- Al substituting for Ti at the (131) twin boundary in C54 TiSi2, 1.37 solute atoms per nm², with a the shortest axis and c the longest: r²SCAN + Landauer transport (remark: this method missed its lab check on pure metals' clean boundaries; may not be converged) additional specific resistance due to the solute -0.18 fΩ m², specific resistance (resistance × area) 1.77 fΩ m², ⟨R⟩, average electron reflection probability 52.4 %, Landauer G/A 0.2968 ×10¹⁵ S/m²
- F at an N vacancy near the interface of hexagonal BN with monolayer MoS<sub>2</sub>, 1.8 Å into the h-BN from interface 1: TASK (remark: one site in one model; shallow levels aren't counted; includes a wider rearrangement of the stack; its depth differs with its charge) stable charge state with the Fermi level at the VBM of monolayer MoS<sub>2</sub> 2 e, lowest-energy charge state when the Fermi level is at the conduction band edge of the MoS<sub>2</sub> monolayer 0.00 e
- anatase TiO<sub>2</sub>, point defect V<sub>Ti</sub>, total spin moment of 1 μB in the -3 charge state and 0 μB in the -4 charge state: HISS (remark: one charge is never the lowest (negative U); such values missed their lab check) vertical emission energy for radiative electron capture at charge state -3 0.79 eV, Franck-Condon photoionization energy for electron release from charge -4 4.34 eV
- Si(100)-(2×1), with one OH and one H on each dimer, and every OH on the same side of the row, band of the bend of SiH bonded to three Si (2 modes per cell) at the reacting site after the step O-H* + O-HfCl3* → (O)2HfCl2* + HCl (earlier: HfCl4 binds at O-H and loses Cl as HCl), 1.2 nm² cell: PBEsol (remark: the product may have lower forms) harmonic freq. (intensity-weighted avg.) 581 cm-1
- hexagonal La<sub>2</sub>O<sub>3</sub>, nearest-neighbor Zr<sub>La</sub>–O<sub>i</sub> pair, charge +1, at a 6-fold site of O, C1 symmetry, local vibrational mode: the only one found about its light atoms, mainly a stretch of O-O: r2SCAN (remark: its lab check passed, but had no case like this) mode frequency (harmonic) 917 cm-1, harmonic vibrational frequency with ¹⁸O substituted for ¹⁶O at the defect O atom 891 cm-1, localized-mode frequency in the harmonic approximation with an O at 1.46 Å from the defect's O labeled as ¹⁸O rather than ¹⁶O 892 cm-1
- the aqueous cleavage of the Ge-Ge bond of Ge(OH)F2-GeH3 (a cluster model of germanium) by OH⁻, 3 further explicit waters, etchant at 1 mol/L, associative path: r²SCAN-D4/SMD//B3LYP-D4 (remark: this method missed its lab check) free energy of the pre-reaction complex with respect to the isolated reactants at 25 °C -10.5 kJ/mol, G<sub>rel</sub> of the 1st TS (Ge–O formation with 2-fold H transfer, 25 °C, separated reactants as reference) 11.2 kJ/mol, relative Gibbs energy of intermediate 1 (adduct, 25 °C, separated reactants = 0) -48.9 kJ/mol, G<sub>rel</sub> of the second TS (Ge–Ge bond rupture, 25 °C, zero at the isolated reactants) 73.0 kJ/mol, second-intermediate free energy referenced to the free reactants (bond broken, entering group bonded to the centre, 25 °C) 63.6 kJ/mol, ΔG(separated reactants → H-transfer TS3) at 25 °C 61.4 kJ/mol
- reaction Ir(MeCp)(cod)* → Ir(MeCp)* + cod* on Ir(211) precovered with 1.1 (MeCp) per nm², 1.82 nm² cell, cod: 1,5-cyclooctadiene: rev-vdW-DF2 (remark: this method missed its lab check on clean surfaces' barriers; DFT didn't follow the whole path; it binds differently on the clean surface; the clean surface's value is doubtful) transition-state energy relative to that on the clean surface, both referenced to the gas phase 0.73 eV
- wurtzite GaN [P63mc], Li on Ga's site next to S on N's site, net spin 2 μB at charge +1 and 1 μB at charge 0: r2SCAN (remark: one charge would lose its carrier to a band; this method missed its lab check) ε(+/0) − E<sub>v</sub> -0.04 eV, E<sub>c</sub> − ε(+/0) 2.40 eV
- SiO2 on 4H-SiC(11-20), C atom (bonded to 3 Si at 1.82 to 1.84 Å; 2.8 Å from the defect's centre; 1.0 Å into the 4H-SiC from the interface) at a C vacancy (charge +1; spin moment 1 μB; 2.2 Å into the 4H-SiC from the interface) in a stack: HSE06 (remark: one small model of the interface; atoms move off their sites) carbon partial atomic charge (IAO scheme, ground state) -0.86 e
- bare Pt(111), C atom (in C12H9Co2O6; bonded to 3 H and C; one of 3 alike) of reacted dicobalt hexacarbonyl tert-butylacetylene (split into C12H9Co2O6 (on Pt) and H (on Pt)), coverage 0.94 per nm²: PBEsol ΔSCF on r²SCAN+rVV10 geometries (remark: not checked against measurements; other products may be lower; a charge-transfer final state, so the main line may lie higher) core-level C 1s binding-energy shift (relative to C bonded to 3 H and C in gaseous CCTBA, after adding the adsorbate-free surface's work function) -0.97 eV
- Nb monomer on Ta(110): r²SCAN+rVV10 (remark: this method missed its lab check on metal adatoms; functionals disagree on its spin) atomic adsorption energy with respect to the isolated atom (negative means binding) -5.845 eV
- oxygen-vacancy–nitrogen complex near the interface of an amorphous HfO<sub>2</sub> film on amorphous In<sub>3</sub>GaZn<sub>2</sub>O<sub>8</sub>, a-In<sub>3</sub>GaZn<sub>2</sub>O<sub>8</sub> side of interface 1, d = 0.5 Å: HSE06 (remark: one site in one model; shallow levels aren't counted; the passivant doesn't stay bonded at the defect; includes a wider rearrangement of the stack; a more oxidized form may be more stable) lowest-formation-energy charge state with the Fermi level at the valence band edge of amorphous In<sub>3</sub>GaZn<sub>2</sub>O<sub>8</sub> 5 e
- 4H-SiC [P6<sub>3</sub>mc], substitutional F impurity at the C site paired with a substitutional vanadium impurity at the Si site, 4H polytype, charge +2, spin 1, on the hexagonal site of C and the quasi-cubic site of Si, about C1 symmetry, nucleus: C with 3 Si at 1.85 to 1.86 Å and 1 V at 2.00 Å, 2.0 Å from the atom with the most spin: HSE06 A<sub>iso</sub>(¹³C) -14.1 MHz, b(¹³C) (where A∥ = a + 2b) 0.34 MHz, ∫(ρ↑ − ρ↓) dV over the atom's Voronoi cell -0.014 electrons, s-orbital spin population in the atom's PAW sphere -0.005 electrons, p-projected spin magnetization within the atom's PAW sphere -0.024 electrons
- monoclinic Ga<sub>2</sub>O<sub>3</sub>, point defect Ir<sub>Ga</sub>, charge +2, spin 1, on the Ga site with 6 O at a mean 2.00 Å, about Cs symmetry, nucleus: Ga with 6 O at 1.90 to 2.21 Å, 3.17 Å from the atom with the most spin, mean of 2 alike: r²SCAN on HSE06 geometries (remark: the isotropic part lacks core polarization; in a test radical the isotropic part was over 25% off the all-electron value) Fermi contact term for ⁶⁹Ga 18.2 MHz, ⁶⁹Ga anisotropic hyperfine parameter b (A∥ = a + 2b) 1.54 MHz
- elementary reaction Si<sub>3</sub>H<sub>8</sub>* → SiH<sub>3</sub>SiHSiH<sub>3</sub>* + H* on Si-terminated WSi<sub>2</sub>(112) (tetragonal phase) at a preadsorbed Si coverage of 9.6 nm⁻², periodic surface cell of 1.24 square nanometres: harmonic transition-state theory on RPBE//rev-vdW-DF2 (remark: the reactant is unbound in this method, so this means little) log10 of the forward rate coefficient in s⁻¹ at 200 °C 7.5, log10 of the forward rate coefficient in s⁻¹ at 300 °C 8.2, log10 of the forward rate coefficient in s⁻¹ at 400 °C 8.8
- α-cristobalite SiO<sub>2</sub>(101) surface with 4.9 single silanol groups/nm², reaction O-H* + ZrCp(NMe2)3 → O-Zr(NMe2)3* + CpH (first ligand exchange), computational cell spanning 1.63 nm^2: HSE06-D3(BJ)//r²SCAN+rVV10 with a ωB97M-V cluster correction (remark: r2SCAN+rVV10 missed its lab check on barriers; a barrierless path may exist; a higher saddle may lie on the way; other bonds change too) E<sub>a</sub>,rev (from adsorbed products) 1.44 eV
- gaseous AlMeI2, name: diiodo(methyl)aluminium: binary-encounter-Bethe (BEB) theory on G0W0 levels//ωB97X-D3(BJ) (remark: not checked against measurements) total cross section for ionization by electron impact at 10 eV 0.0486 Å², total cross section for ionization by electron impact at 12 eV 1.67 Å², total cross section for ionization by electron impact at 15 eV 4.78 Å², total cross section for ionization by electron impact at 20 eV 9.26 Å², total cross section for ionization by electron impact at 30 eV 14.4 Å², total cross section for ionization by electron impact at 50 eV 17.2 Å²
- a single In adatom at a B step (with a triangular microfacet) of Cu(111): PBEsol adatom energy at the step bottom relative to the terrace -0.595 eV
- reaction NiCp(NO)* → Ni(cyclo[CCHCHCHCH])(NO)* + H* on Al-terminated NiAl(100): harmonic transition-state theory on r²SCAN+rVV10//rev-vdW-DF2 (remark: the same calculation in rev-vdW-DF2 missed its lab check on barriers; an adsorbate's ring lies on the surface, and has nearly left its metal; it probably has a faster way to split) log10 of the forward rate coefficient in s⁻¹ at 200 °C -0.6, log10 of the forward rate coefficient in s⁻¹ at 300 °C 1.9, log10 of the forward rate coefficient in s⁻¹ at 400 °C 3.7, 300 °C reverse rate constant per site at unit coverages, log10(k/s⁻¹) -2.0
- elementary step Mo(cyclo[CCHCHCHCH])* → Mo* + cyclo[CCHCHCHCH]* over Mo<sub>5</sub>Si<sub>3</sub>(110) with Si termination: harmonic transition-state theory on optB88-vdW//rev-vdW-DF2 (remark: the same calculation in rev-vdW-DF2 missed its lab check on barriers; a much lower path may exist; DFT didn't follow the whole path) log10 of the forward rate coefficient in s⁻¹ at 200 °C -13.6, log10 of the forward rate coefficient in s⁻¹ at 300 °C -9.0, log10 of the forward rate coefficient in s⁻¹ at 400 °C -5.7, 300 °C reverse rate constant per site at unit coverages, log10(k/s⁻¹) 4.6
- monoclinic HfO<sub>2</sub> [P2<sub>1</sub>/c], nearest-neighbor Sr<sub>Hf</sub>–Ti<sub>Hf</sub> pair, charge -1, spin 1/2, about C1 symmetry, nucleus: O with 3 Hf at 2.05 to 2.12 Å, 2.68 Å from the atom with the most spin: r²SCAN on HSE06 geometries (remark: this charge is never the stable one; the sign means little, as η is near 1) eQV_zz/h at the ¹⁷O nucleus 0.49 MHz
- interstitial H near the interface of SiO2 on relaxed Si0.25Ge0.75(001), distance to interface 2 = 2.8 Å, in a-SiO<sub>2</sub>, CN(Ge) = 1 at q = +1, CN(H) = 1 at q = -1: HSE06 (remark: one site in one model; the defect moves or rebonds away from this site; this method missed its lab check) E(0/-1) − E<sub>V</sub>, with E<sub>V</sub> of Si<sub>0.25</sub>Ge<sub>0.75</sub> 0.26 eV, trap depth below the Si<sub>0.25</sub>Ge<sub>0.75</sub> conduction band edge, 0/-1 transition 0.57 eV, thermodynamic transition level ε(0/-1) relative to the valence band maximum of amorphous SiO<sub>2</sub> 4.65 eV, (0/-1) charge transition level below the CBM of amorphous SiO<sub>2</sub> 2.83 eV
- sigma-9 (221)[1-10] symmetric tilt grain boundary in bcc Mo containing Ni, one impurity atom per 0.89 nm²: RPBE (remark: the same calculation in r2SCAN missed its lab check) E<sub>seg</sub> at the most favorable segregation site, relative to a substitutional site in bulk Mo (negative if bound) -1.75 eV
- bilayer of GaSe-type Ga2SSe (S-Ga-Ga-Se from the bottom) on PtSe2 sliding from AbC AbbA to AbC BccB stacking, site order bottom to top, uppercase = anion, coherently strained layers: LDA (remark: not checked against measurements) peak interlayer shear stress (out of AbC AbbA stacking) 581 MPa